Calculated properties

amorphous SiO2 with 4.1×10¹⁴ OH/cm², MoF6 adsorbed on a full inhibitor layer of bis(dimethylamino)dimethylsilane (bound by SiMe2(NMe2)2 + H* → SiC4H12N* + C2H7N; 2.1 per nm²), 1.45 nm² cell; transition-state theory on optB88-vdW//r2SCAN+rVV10 (remark: not checked against measurements; one patch of a glass that a learned potential made; the slab has a lower form; with estimated vibrations); kB T² d ln k_des/dT for molecular desorption at 400 °C: 0.68 eV; common logarithm of k_des in s⁻¹ for the molecularly adsorbed species leaving intact at 250 °C: 8.8; common logarithm of k_des in s⁻¹ for the molecularly adsorbed species leaving intact at 400 °C: 10.3; common logarithm of k_des in s⁻¹ for the molecularly adsorbed species leaving intact at 550 °C: 11.2
(0001) surface of β-Si3N4 with 6.0 OH and 6.0 NH groups per square nanometre, RuO4 adsorbed, 1.50 nm² cell; transition-state theory on optB88-vdW//r2SCAN+rVV10 (remark: not checked against measurements; the slab has a lower form); kB T² d ln k_des/dT for molecular desorption at 250 °C: 0.36 eV; common logarithm of k_des in s⁻¹ for the molecularly adsorbed species leaving intact at 150 °C: 11.1; common logarithm of k_des in s⁻¹ for the molecularly adsorbed species leaving intact at 250 °C: 11.9; common logarithm of k_des in s⁻¹ for the molecularly adsorbed species leaving intact at 350 °C: 12.5; common logarithm of k_des in s⁻¹ for the molecularly adsorbed species leaving intact at 450 °C: 12.8